Computed values

transition-state theory on optB88-vdW//r²SCAN+rVV10 (no better than guessing on published processes) predicts that the initial uptake of MoCl5 after the inhibitor imidazole (100 Pa; a layer with a one-molecule gap in each cell wherever it stays) on Mo(110) (bare) against a-Si$_3$N$_4$ terminated by NH$_2$ at 4.3 per nm² and NH at 4.3 per nm² (precursor pressure of 10 Pa) (remark: r2SCAN+rVV10 missed its lab check on sticking probabilities; first steps on ideal surfaces, not a film's selectivity; one patch of a glass that a learned potential made; the slab has a lower form; this approach missed its lab check on selectivity; uptake on Mo(110) may be too high; uptake on Si3N4 is rough) has a log10 of the Mo(110)/Si$_3$N$_4$ uptake rate ratio at 250 °C of 0.0, a log10 of the Mo(110)/Si$_3$N$_4$ uptake rate ratio at 400 °C of 0.0 and a log10 of the Mo(110)/Si$_3$N$_4$ uptake rate ratio at 550 °C of 0.4.